Calculated properties

1. H_i in the interfacial region of HfO<sub>2</sub> on Ge(001), 1.4 Å into the amorphous HfO2 from interface 2, the lower (001) face of Ge against HfO2, bonded to 1 O at charge +1, bonded to 2 Hf at charge -1: TASK (remark: one site in one model; shallow levels aren't counted) stable charge state throughout the Ge band gap 1 e